Calculated properties

Compound & Space group & Case & Theory & Remark & Result \\
\hline
diamond cubic Si & Fd-3m & Au on Si's site next to C on Si's site, net spin 1 μB at charge 0 and 2 μB at charge -1 & HISS + one-dimensional multiphonon theory with HSE06 coupling & the spin is unsure; other routes probably dominate; such values missed their lab check badly, and real capture can be far faster & direct non-radiative multiphonon capture cross-section for electrons at 300 K, defect initially in charge state 0 5.3e-24 cm² \\
bare a-InGaZnO4 surface & - & surface O atom (bonded to 2 Ga, and to Hf of the adsorbate; 0.2 Å below the adsorbate-free surface's top heavy atom) beside intact adsorbed HfCp(NMe2)3, coverage 0.86 per nm² & HSE06 ΔSCF on r2SCAN+rVV10 geometries & its lab check passed, but had no case like this; one small patch, and a learned potential made the glass & O 1s BE (vs. E_vac of the adsorbate-free surface, one-point calibration to experiment) 535.94 eV; ΔEB(O 1s) relative to the substrate line -0.11 eV \\
amorphous indium gallium zinc oxide with an atomic ratio of In:Ga:Zn = 1:1:4 & - & O atom (bonded to 1 Ga and 3 Zn; 2.97 Å from the defect) at an O vacancy holding two H (charge +2; as one H on metal and a hydroxyl; the missing O was bonded to 4 Zn; nearest metals Zn at 2.0 Å, Zn at 2.3 Å, Zn at 2.3 Å, Zn at 2.3 Å and Zn at 3.5 Å) & HSE06 on r2SCAN geometries & such values missed their lab check; a learned potential made the glass; the sign means little, as η is near 1 & oxygen-17 quadrupolar coupling C_Q 2.51 MHz \\
Si dangling bond (backed by two O and one Si) with added F near the interface of SiO2 on Si(111) & - & 1.4 Å into the amorphous SiO2 from interface 1 & HISS & one site in one model; the site was built around H, so may be tight; a lower structure may be missing; not checked against measurements & Eb(F) at constant q = 0 (vs. free F atom, Eb > 0 means bound) 6.74 eV; binding energy Eb with respect to a free F atom (EF at the Si VBM, Eb > 0 if bound) 5.95 eV; F binding energy with respect to the isolated atom, Fermi energy at the centre of the Si band gap (positive if binding is favourable) 6.65 eV; energy required to remove F as a free atom with EF at the bottom of the Si conduction band 6.74 eV \\